monoclinic hafnium oxide, C interstitial defect (Cᵢ), minimum-energy geometry along the jump path
functional: r2SCAN
remark: a rival form or path lies close; not checked against measurements
lowest principal value of the elastic dipole (positive if it expands the crystal) (charge -2, Fermi level at the valence band top): 7.2 eV
middle principal value of the elastic dipole (positive if it expands the crystal) (charge -2, Fermi level at the valence band top): 12.9 eV
highest principal value of the elastic dipole (positive if it expands the crystal) (charge -2, Fermi level at the valence band top): 20.9 eV